Simulation summary

r2SCAN meta-GGA gives monoclinic ZrGe2Si3N8 [Cc] a static dielectric constant of 9. DFT (PBEsol) predicts that Ti2IrSi2 [P4/mbm] has an elastic constant C33 of 272.2 GPa, an elastic constant C44 of 127.0 GPa, a Poisson's ratio (Hill average) of 0.236, a longitudinal speed of sound in a polycrystal of 6.746 km/s, a transverse speed of sound in a polycrystal of 3.964 km/s and an elastic Debye temperature of 538.0 K. optB88-vdW+SOC gives hexagonal GaCoU [P-62m] a computed band gap of 0.0 eV. Experimentally, GaCoU (P-62m) has a band gap of 0 eV (ZrNiAl type, a metal, no gap). PET-OMat-S (machine-learned potential) predicts that orthorhombic tristrontium diarsenide (Sr3As2) [Fdd2] has a formation energy of -1.0 eV/atom. In experiments on Sr3As2 (phase not stated), the formation enthalpy is -1.278 eV/atom (298 K). HSE12 predicts that orthorhombic Sn2GeSi5 [Ima2] (remark: doubtful: it includes the strain energy of another functional's geometry) has an energy relative to the Amm2 order of 7.949 meV/atom. rev-vdW-DF2 gives rhombohedral zinc thioindate a computed band gap of 0.2 eV. Measurements on ZnIn2S4 (R3m) find a band gap of 2.86 eV (300 K, direct, allowed, optical). r2SCAN+D3(BJ) predicts that orthorhombic CH3Br [Cmc21] (remark: doubtful) has a hole mass (harmonic mean over directions) of 2.508 m_e. HSE06 hybrid DFT predicts that orthorhombic gallium orthovanadate (GaVO4) [Cmcm] (ε_[100] = -0.75%, uniaxial) has a lattice constant a of 5.526 Å, a lattice constant b of 8.270 Å, a lattice constant c of 6.069 Å, a density of 4.422 g/cm³, a mean distance to the nearest neighbour of 1.740 Å and a shortest distance from O to its first shell of neighbours of 1.640 Å.